DFT results

HSE predicts that the (110) surface of Sc3Pd2Zn (P4/mmm) (9.3 Å film) (remark: doubtful: it includes the strain energy of another functional's geometry) has a surface energy γ of 1.32 J/m^2. HSE gives tetragonal Fe₃Co (100) (P4/nmm, tetragonal) (8.4 Å thin film) (remark: doubtful: it includes the strain energy of another functional's geometry) a surface energy γ of 2.30 J/m^2. HSE predicts that tetragonal Ti₄Nb₃ (001) (I4/mmm, tetragonal) (11.1 Å thin film) (remark: doubtful: it includes the strain energy of another functional's geometry) has a surface energy γ of 2.62 J/m^2. r²SCAN predicts that orthorhombic CoPTe (100) (Pca2₁, orthorhombic) (8.7 Å thin film) has a surface energy γ of 0.83 J/m^2. MACE-MPA-0 (machine-learned potential) predicts that rhombohedral Mn₂Bi₃ (101̄1) (R3̄c, rhombohedral) (8.5 Å thin film) has a surface energy γ of 0.68 J/m^2. PET-OMat-S (machine-learned potential) predicts that tetragonal TiAu₂ (101) (I4/mmm, tetragonal) (6.3 Å thin film) has a surface energy γ of 1.68 J/m^2. PET-OMat-S (machine-learned potential) predicts that the (010) surface of Pd8AgZn2 (Immm) (10.3 Å film) has a surface energy γ of 1.33 J/m^2. HSE gives the (010) surface of Y6PtZn5 (Cmmm) (22.3 Å film) (remark: doubtful: it includes the strain energy of another functional's geometry) a surface energy γ of 1.17 J/m^2. PET-OMat-S (machine-learned potential) predicts that tetragonal ZrCuGeAs (100) (P4/nmm, tetragonal) (9.2 Å thin film) has a surface energy γ of 1.38 J/m^2. MEAM (force field) gives orthorhombic Mn₆FeCo₅ (001) (Immm, orthorhombic) (17.8 Å thin film) a surface energy γ of 1.71 J/m^2. r²SCAN+SOC gives tetragonal MgCdSSe (110) (P4/mmm, tetragonal) (16.3 Å thin film) (remark: doubtful: it includes the strain energy of another functional's geometry) a surface energy γ of 0.29 J/m^2. GGA-PBEsol gives tetragonal TaCo₂Ni (100) (I4̄m2, tetragonal) (5.4 Å thin film) a surface energy γ of 3.21 J/m^2.